Calculations on Ba8IrPdAu2 [P2/m] with r2SCAN yield a density of states at the Fermi energy of 0.48 per eV per atom.
Calculations on Tl3MnAl2Te6 [C2/m] with r2SCAN+rVV10 yield an average net Bader charge per Tl atom of 0.43 e, an average net Bader charge per Mn atom of 0.98 e, an average net Bader charge per Al atom of 1.90 e and an average net Bader charge per Te atom of -1.01 e.
With r2SCAN+rVV10, we obtain for C₁₀H₁₀K₂O₈S₂ [P2₁/c] an electron effective mass m_e* along the b direction of 0.94 mₑ and a c-axis electron effective mass of 1.6 mₑ.
Calculations on Y₃Pt₃In₂Sn [Amm2] with r2SCAN yield an imaginary part of the interband dielectric function at 3 eV of 14 and an imaginary part of the interband dielectric function at 5 eV of 8.1.
With r2SCAN, we obtain for Zr₂MoO₄(PO₄)₂ [Pbcn] an oxygen 2p occupation number per atom of 4.9 and a centroid of the occupied O 2p PDOS (E_VBM = 0) of -2.46 eV.
Calculations on Re₂O₃(PO₄)₂ [Pnma] with r2SCAN yield an average net Bader charge per Re atom of 2.94 e, an average net Bader charge per P atom of 3.92 e and an average net Bader charge per O atom of -1.25 e.
Calculations on Sr2Mg3Zn4 [Cmce] with r2SCAN yield a R(450 nm) of 63 %, a R(550 nm) of 71 %, a R(633 nm) of 76 % and a R(650 nm) of 76 %.
Calculations on C₁₁H₁₂Br₂N₂Pd [P1̄] with r2SCAN+rVV10 shifted to the HSE06 gap yield a RI at 589 nm (34° from the c axis) of 1.83, a n(589 nm) at 12° from the a axis of 1.99 and a refractive index n at 32° from [010] (λ = 589 nm) of 2.20.